DFT results

Within PBEsol, a neutral nitrogen-on-sulfur antisite defect in Li9NS3 (Pm-3m, #221) (simulation box of 52 atoms) is found to have a net spin moment of the cell of 0.965 μB and a largest spin moment on one atom of 0.300 μB.

Within BEEF-vdW, Nb2Ag5ZnS8 (C222, #21) (long dopant–dopant distance) is found to have a net spin moment of the cell of 2.001 μB and a largest spin moment on one atom of 0.314 μB.

Within r²SCAN+D3(BJ), tantalum replacing titanium in K2NiF4-type strontium orthotitanate (sublattice concentration 1/9) (remark: doubtful) is found to have a net spin moment of the cell of 0.111 μB and a largest spin moment on one atom of 0.011 μB.

Silicon replacing boron in GaCrB2O6 (R-3, #148) (sublattice concentration 1/8) was studied in PBEsol+U, where its net spin moment of the cell equals 13 μB and its largest spin moment on one atom equals 3.367 μB.

Tin replacing antimony in AlIn2P2Sb (Cm, #8) (sublattice concentration 1/5) was studied in mBJ (remark: doubtful), where its net spin moment of the cell equals 0.500 μB and its largest spin moment on one atom equals 0.166 μB.

Calcium replacing yttrium in 3R-CuYO2 (sublattice concentration 1/7) was studied in optB86b-vdW (remark: doubtful: the moment doesn't fit the electron count, so bands are partly filled on this k-mesh), where its net spin moment of the cell equals 0.567 μB and its largest spin moment on one atom equals 0.065 μB.

Neutral interstitial hydrogen in ordered Hg0.2Zn0.8S (I-4, #82) (simulation box of 30 atoms) was studied in PBEsol, where its net spin moment of the cell equals 0.926 μB and its largest spin moment on one atom equals 0.084 μB.

A neutral vacancy on the tungsten sublattice (site 2 of 2) in W2InCuO8 (P2, #3) (simulation box of 24 atoms) was studied in LDA (remark: doubtful: the moment doesn't fit the electron count, so bands are partly filled on this k-mesh), where its net spin moment of the cell equals 1.871 μB and its largest spin moment on one atom equals 0.596 μB.

Palladium replacing chromium in rock-salt chromium nitride (sublattice concentration 1/16) was studied in HISS (remark: not the ground state; doubtful), where its net spin moment of the cell equals 46 μB.

Within r²SCAN, erbium replacing yttrium in A-type yttrium oxide (sublattice concentration 1/12) is found to have a net spin moment of the cell of 3 μB and a largest spin moment on one atom of 2.905 μB.

Within PBEsol, chromium replacing manganese in lithium permanganate (LiMnO4) (Cmcm, #63) (25% Cr doping) is found to have a net spin moment of the cell of 0.998 μB and a largest spin moment on one atom of 0.254 μB.

Within PBEsol, Ge substituting for Bi in Ba2LuBiO6 (R-3) (1 in 4) is found to have a net spin moment of the cell of 0.999 μB and a largest spin moment on one atom of 0.102 μB.

Bromine replacing oxygen in rutile titanium dioxide (12.5% Br doping) was studied in r²SCAN, where its net spin moment of the cell equals 0.992 μB and its largest spin moment on one atom equals 0.312 μB.

A neutral vacancy on the cadmium sublattice (site 3 of 5) in Cd5MgS6 (P3m1, #156) (simulation box of 48 atoms) was studied in r²SCAN (remark: doubtful: the moment doesn't fit the electron count, so bands are partly filled on this k-mesh), where its net spin moment of the cell equals 1.878 μB and its largest spin moment on one atom equals 0.353 μB.

A neutral vacancy on the uranium sublattice in U2O2Te (I4/mmm, #139) (simulation box of 25 atoms) was studied in HSE12s, where its net spin moment of the cell equals 24 μB and its largest spin moment on one atom equals 2.028 μB.

Within PBEsol, a neutral native titanium interstitial in TiNaKF6 (P312, #149) (simulation box of 27 atoms) is found to have a net spin moment of the cell of 4 μB and a largest spin moment on one atom of 1.056 μB.

Indium replacing germanium in MnYGeO5 (P-1, #2) (sublattice concentration 1/4) was studied in r²SCAN, where its net spin moment of the cell equals 1 μB and its largest spin moment on one atom equals 3.372 μB.

Cu substituting for Mn in MnAlF5 (Cmcm) (1 in 6) was studied in r²SCAN (remark: doubtful: the moment doesn't fit the electron count, so bands are partly filled on this k-mesh), where its net spin moment of the cell equals 25.86 μB and its largest spin moment on one atom equals 4.360 μB.

Within LDA, Co substituting for Ge in orthorhombic MgGeN2 (Pna21) (1 in 8) is found to have a net spin moment of the cell of 5 μB and a largest spin moment on one atom of 2.837 μB.

A neutral vacancy on the potassium sublattice (site 2 of 2) in RuK4N6O12 (R-3, #148) (simulation box of 46 atoms) was studied in r²SCAN+D3(BJ), where its net spin moment of the cell equals 1 μB.

Niobium replacing tellurium (6-fold site) in Te4O9 (R-3, #148) (sublattice concentration 1/8) was studied in rVV10 (remark: doubtful), where its net spin moment of the cell equals 0.452 μB and its largest spin moment on one atom equals 0.030 μB.

A neutral palladium-on-scandium antisite defect in NiPd2Sc (P4/mmm, #123) (simulation box of 32 atoms) was studied in PBEsol (remark: doubtful), where its net spin moment of the cell equals 3.037 μB.

Within r²SCAN+rVV10, platinum replacing lithium in MnLi2Br4 (Cmmm, #65) (sublattice concentration 1/8) is found to have a net spin moment of the cell of 21 μB and a largest spin moment on one atom of 4.601 μB.

Within PBEsol, a neutral vacancy on the hydrogen sublattice (1-fold site) in PtSr2H4 (I4/mmm, #139) (simulation box of 35 atoms) is found to have a net spin moment of the cell of 1 μB and a largest spin moment on one atom of 0.088 μB.

Within TASK, rhodium replacing zinc in spinel zinc gallate (sublattice concentration 1/4) is found to have a net spin moment of the cell of 3.001 μB and a largest spin moment on one atom of 2.272 μB.

Within r²SCAN, Sc substituting for Zr in ZrMo2O8 (C2/c) (1 in 4) is found to have a net spin moment of the cell of 1 μB and a largest spin moment on one atom of 0.141 μB.

In substituting for Mg in MgZn2S2Se (Cm) (1 in 6) was studied in HSE06 (remark: doubtful), where its net spin moment of the cell equals 0.500 μB and its largest spin moment on one atom equals 0.166 μB.

Silicon replacing phosphorus (site 1 of 8) in ordered Ga0.625Al0.375P (Pm, #6) (sublattice concentration 1/16) was studied in PBEsol (remark: doubtful), where its net spin moment of the cell equals 0.490 μB and its largest spin moment on one atom equals 0.094 μB.

Selenium replacing phosphorus in PtCs2P2 (C2/c, #15) (sublattice concentration 1/12) was studied in SOGGA11, where its net spin moment of the cell equals 1 μB and its largest spin moment on one atom equals 0.240 μB.

Fluorine replacing oxygen (site 2 of 4) in MnCaGe2O7 (C2, #5) (sublattice concentration 1/21) was studied in r²SCAN, where its net spin moment of the cell equals 10 μB and its largest spin moment on one atom equals 3.400 μB.

Within PBEsol+SOC, ErY5O9 (P31m, #157) (mid pair) (remark: doubtful) is found to have a net spin moment of the cell of 5.726 μB, a largest spin moment on one atom of 2.739 μB, a largest orbital moment on one atom, in size of 4.400 μB and an interaction energy of the pair (negative for attraction) of -0.083 eV.

Nitrogen replacing oxygen (site 6 of 6) in MnI2O6 (P21, #4) (8.33% N doping) was studied in HLE17 (remark: not the ground state), where its net spin moment of the cell equals 9 μB and its largest spin moment on one atom equals 4.606 μB.